Simulation summary

crystal, space group, system, method, remark, result
Al(CH3)2 adsorbed on Al-terminated θ-CuAl2(001) precovered with 2.2 Me-amd per nm², -, "1.83 nm² cell, Me-amd: N,N'-dimethylacetamidinate", rev-vdW-DF2, the layer has a lower arrangement that the search missed, net Bader charge on the adsorbate 0.26 e; work function change on adsorption 0.28 eV; highest harmonic wavenumber of the adsorbate 2978 cm-1
diamond cubic elemental silicon, No. 227, "nearest-neighbor Sb_Si–Au_Si pair, charge +1, spin 1/2, about Cs symmetry, nucleus: Sb with 3 Si at 2.53 to 2.54 Å and 1 Au at 2.61 Å, part of the defect, 4.08 Å from the atom with the most spin", HSE06 hybrid DFT, the ground state is unsure, quadrupole coupling eQVzz/h of ¹²¹Sb 267 MHz; field-gradient asymmetry η 0.04; net spin on the atom (in its Voronoi cell) 0.014 electrons; net s spin on the atom (in its PAW sphere) -0.001 electrons; net p spin on the atom (in its PAW sphere) 0.002 electrons; net d spin on the atom (in its PAW sphere) 0.004 electrons
MeCp-precovered Rh(211) (1.7 ligands/nm²) with adsorbed NH3, -, supercell area of 1.78 nm², optB88-vdW//rev-vdW-DF2, the same calculation in rev-vdW-DF2 missed its lab check on clean surfaces; the layer has a lower arrangement that the search missed; the clean surface's cell may differ in width, change in adsorption energy from the clean surface (positive if weaker) 0.22 eV
amorphous In-Ga-Zn-O (In:Ga:Zn = 10:1:1), -, "O atom (bonded to 3 In at 2.08 to 2.14 Å), pristine structure from quench run 6", r2SCAN meta-GGA, "such values missed their lab check; a learned potential made the glass; the sign means little, as η is near 1", quadrupole coupling C_Q of ¹⁷O -5.19 MHz; field-gradient asymmetry η 0.96
amorphous Al3O3N, -, "reaction Al-N + HCl → Al-Cl + H-N of one molecule with one Al-N bond, at one 1.97 Å bond picked as typical, with the attacked Al bonded to 3 O and 2 N, and the leaving N to 4 Al at angles of 88°, 98° and 124° to the bond", r²SCAN+rVV10, a learned potential made the glass; the molecule falls apart with no barrier, theoretical gap of the cell at Γ (in the product) 2.83 eV
a-Al2O3/a-InGaZn4O7 stack, -, Zn atom (bonded to 4 O at 1.94 to 2.14 Å; 2.8 Å from the defect's centre; 0.4 Å into the amorphous InGaZn4O7 from the interface) at an O vacancy with added F (charge +1; 1.0 Å into the amorphous InGaZn4O7 from the interface) in a stack, HSE06 ΔSCF, atoms' shifts narrowly missed their lab check; one small model of the interface; includes a wider rearrangement of the stack, core-level Zn 2p binding-energy shift (relative to the mean line inside the amorphous InGaZn4O7 without the defect) 1.18 eV
a free-standing (100) film of 6 cation layers cut from α-PbO2-type (Pbcn) TiO2, -, "indexed on a 4.5 × 5.5 × 4.9 Å cell, with 1 H2O taken up on each face per 27 Å² cell", one-shot HSE06 on r²SCAN+rVV10 orbitals and geometries, the same calculation in r2SCAN+rVV10 missed its lab check, "surface energy (mean of both faces, relative to the crystal and free H2O at 0 K) 0.52 J/m²; energy change from the bare film (per H2O taken up, negative if favorable) -1.287 eV"
V_O–2F complex near the o-HfO2(100)/a-SiO2 interface, -, offset 0.7 Å from interface no. 1 toward the interior of the orthorhombic HfO2, HSE06 hybrid DFT, one site in one model, net spin moment (charge state +2) 0.00 μB
a-Ga-Zn-O (cation ratio Ga:Zn = 1:5), -, "Ga atom (bonded to 4 O; 3.07 Å from the defect) at interstitial H (charge -1; as H on metal; nearest metals Zn at 1.7 Å, Zn at 1.8 Å, Zn at 2.9 Å, Zn at 3.0 Å and Ga at 3.1 Å)", r2SCAN meta-GGA, such values missed their lab check; a learned potential made the glass; usually not the lowest form at this charge, quadrupole coupling C_Q of ⁷¹Ga -12.5 MHz; field-gradient asymmetry η 0.43
hydroxylated α-Al2O3(0001) with a bridging OH density of 15.3 nm⁻², -, "band of the O-H stretch of weakly hydrogen-bonded OH bonded to two Al (one mode per cell) at the reacting site after the step O-H* + MoOCl4 → O-MoOCl3* + HCl, 1.4 nm² surface cell", rev-vdW-DF2, the product may have lower forms, mean length of the stretching bonds 0.978 Å
wurtzite aluminium nitride, -, "nearest-neighbor Si_Al–O_N pair, q = -1, S = 1/2, approximate Cs symmetry", PBEsol on HSE06 geometries, -, net spin on all the Al atoms 0.42 electrons; net spin on all the N atoms 0.30 electrons; net spin on all the O atoms 0.02 electrons; net spin on all the Si atoms 0.25 electrons
phosphorus-doped oxide (PSG) with 1 P per 8 Si (Si32P4O74 cell), -, "reaction P-O + HBr → P-Br + H-O of one molecule with one P-O bond, reactant state with the molecule adjacent to one representative 1.54 Å bond, target P linked to 4 O, leaving-group O linked to 1 P and 1 Si at 157° to that bond", r²SCAN+rVV10, the glass is a bond-switching model, Bader charge of the attacked P 3.77 e; Bader charge of the leaving O -1.61 e; Bader charge of the molecule's Br -0.12 e; Bader charge of the transferred H 0.14 e